r²SCAN predicts that a suspended (0001)-oriented film, 0.65 nm in thickness, of hexagonal osmium (Os) (space group P6₃/mmc) (3 layers of atoms, upper face decorated with ordered fluorine adatoms at an areal density of 7.7 nm⁻²) has an adsorption height of F relative to the highest film atom of 1.93 angstrom and a d_min(F_ads–Os) of 1.93 angstrom.